Calculated properties

According to HSE06@PBE, monoclinic LiYO₂ [#14] has a theoretical band-gap energy of 5.88 eV. At the GGA-PBEsol level, InGa₂AlO₆ [#8] shows a density of 5.586 g/cm3, a nearest-neighbor distance averaged over all atoms of 1.858 Å, a lattice constant a of 12.53 Å, a b of 3.110 Å, a cell parameter along the c axis of 5.904 Å and a cell angle beta (conventional cell) of 102.9 deg. At the HSE level, a sheet of Be2PI [R3m] (1 layer) (remark: doubtful) shows a CBM depth below vacuum of 3.41 eV. According to r²SCAN, the rutile zinc(II) fluoride (110) surface (thickness t = 10.2 Å) has a nearest-neighbor distance averaged over all atoms of 1.984 Å, a film thickness measured between the outermost atomic centers of 9.205 Å and a minimum distance between any two atoms of 1.939 Å. At the SevenNet-0 (machine-learned potential) level, the CsCl-type ruthenium monoaluminide (110) surface (thickness t = 10.5 Å) shows a surface formation energy of 2.41 J/m². According to WC, the anatase titanium(IV) oxide (110) surface (thickness t = 5.4 Å) (remark: doubtful: it includes the strain energy of another functional's geometry) has a surface formation energy of 1.00 J/m². Measurements on TiO2 (anatase, I41/amd) find a mean surface energy of 0.74 J/m² (anhydrous surface). At the PET-MAD-S 1.6 (machine-learned potential) level, In₄AlGaAs₃Sb₃ [#8] shows an arithmetic mean of the Voigt and Reuss shear moduli of 24.73 GPa, a VRH-averaged elastic modulus E of 63.69 GPa, a frequency of the highest optical mode at Γ in the computed cell of 342.2 cm⁻¹ and a ΔH_mix relative to In₄Al₂As₃Sb₃ (P1) and In₄Ga₂As₃Sb₃ (P1) of 4.494 meV per atom. At the GGA-PBEsol level, a neutral S antisite on the W site (site 1 of 2) in a sheet of NbW₂S₆ (27-atom host supercell) shows an electron work function of 5.80 eV. At the rev-vdW-DF2 level, an isolated sheet of CaSnF₂I₂ [#99] (2-layer-thick film) (remark: doubtful) shows a valence band maximum below the vacuum level of 5.38 eV. According to GGA-PBE, MgCuCr₄Se₈ [#216] has an atomic volume of 21.2 A^3/atom. According to GGA-PBEsol, the neutral H interstitial in MoGeSi [#62] (24-atom host supercell) has a mean density of states in a window of roughly ±0.4 eV centred on EF of 0.128 states/eV per atom. At the GGA-PBEsol level, AgCdSb [F-43m] shows an atomic volume of 23.4 A^3/atom. According to GGA-PBEsol, Hf₂ZnHgO₆ [#146] has a density of 9.634 g/cm3, a nearest-neighbor distance averaged over all atoms of 2.049 Å, a lattice constant a of 5.416 Å, a cell parameter along the c axis of 14.64 Å, an average distance d_avg from Zn to the 3 nearest atoms of 2.047 Å and an average distance d_avg from Hg to the 3 nearest atoms of 2.203 Å. According to PET-OMAD-S (machine-learned potential), the Li₅Sn₂ (0001) surface [#166] (thickness t = 13.2 Å) has a surface formation energy of 0.78 J/m². According to vdW-DF2, the ScAl₂In₃N₆ (010) surface [#12] (thickness t = 9.4 Å) (remark: doubtful: it includes the strain energy of another functional's geometry) has a surface formation energy of 1.52 J/m². According to HSE06@PBE, the SnSi₂ (11-20) surface [#156] (d_slab = 6.2 Å, hydrogen termination) has a CBM depth below vacuum of 3.07 eV. According to PET-OMat-S+D3(BJ) (machine-learned potential), Zn₂SeS [#31] has an enthalpy of formation of -0.75 eV atom⁻¹. According to GGA-PBEsol, GaAlNAs [#156] has an enthalpy of formation of -0.26 eV atom⁻¹. According to GGA-PBEsol, PbCdTe₂ [#166] (remark: doubtful) has a mean density of states in a window of roughly ±0.4 eV centred on EF of 0.159 states/eV per atom. According to rSCAN, a neutral missing Se atom (site 4 of 4) in Pb₂SnSe₃ [#10] (supercell size: 24 atoms, reference: pure elements) (remark: doubtful: it includes the strain energy of another functional's geometry) has a defect formation enthalpy ΔHf of 2.30 eV. At the PBE+U level, the (100) surface of Sr2ZrTiO6 [I4/m] (5.6 Å film) shows a valence band maximum below the vacuum level of 5.05 eV. At the PBE+D3(BJ) level, the Hg₅SeTe₄ (010) surface [#8] (thickness t = 9.1 Å) (remark: doubtful: it includes the strain energy of another functional's geometry) shows a surface formation energy of 0.28 J/m². At the r²SCAN level, a sheet of CdCl2 shows a lattice constant a of 3.850 Å and a z_max − z_min of the atomic positions of 2.888 Å. At the GGA-PBE level, the Cd₅S₄Se (100) surface [#44] (thickness t = 4.2 Å) shows a valence band maximum below the vacuum level of 5.89 eV.